DFT results

[r²SCAN+rVV10] C12H14N4O4Zn (space group C2/c, no. 15): electron effective mass = 7.00 m_e
[r2SCAN meta-GGA] BaPt2Sn2 (space group P21/m, no. 11): volume = 24.3 Å³/atom
[r2SCAN meta-GGA] ordered Hf0.5Ti0.5GeO4 (space group I-4m2, no. 119): formation energy = -2.59 eV/atom
[r²SCAN+rVV10] Fr3InAs2 (space group Ibam, no. 72): volume = 41.6 Å³/atom
[r2SCAN meta-GGA] FrCu2F6 (space group I41/amd): states at Fermi level with spin-orbit coupling = 0.11 per eV per atom
[r2SCAN meta-GGA] Sr2Ga2Ge3 (space group Cmcm, no. 63): permittivity at 633 nm (ε1) = -0.98, permittivity at 633 nm (ε2) = 20
[r2SCAN meta-GGA] BaMgAg2In2 (space group P-3m1, no. 164): resistivity times mean free path along worst axis = 66.8 ×10⁻¹⁶ Ω m²
[r²SCAN+U] Sr3AlV2O9 (space group P-3m1, no. 164): interband ε2 (0.5 eV) = 2.9, interband ε2 (0.75 eV) = 4.4, interband ε2 (1 eV) = 1.4, interband ε2 (1.25 eV) = 0.22, interband ε2 (1.5 eV) = 0.01, interband ε2 (2 eV) = 0.11
[r²SCAN shifted to the HSE06 gap] YNbPd2Sn2 (space group Pmn21, no. 31): refractive index at long wavelengths = 4.57, electronic permittivity = 20.9, refractive index at 589 nm = 4.95, birefringence at long wavelengths = 0.076, birefringence at 589 nm = 0.813, onset of direct absorption at 1 per μm = 1.07 eV
[r2SCAN meta-GGA] Co2NiAl4 (space group R-3m, no. 166): interband ε2 (3 eV) = 7.1, interband ε2 (5 eV) = 9.8
[r2SCAN meta-GGA] Al3RhS6 (space group R-3): volume = 17.5 Å³/atom
[r2SCAN meta-GGA] Ca2Pd3Bi2 (space group C2/m, no. 12): absorption of a small sphere in water (400 to 700 nm) = 20 μm²/μm³, absorption of a small sphere in water (700 to 1350 nm) = 7.0 μm²/μm³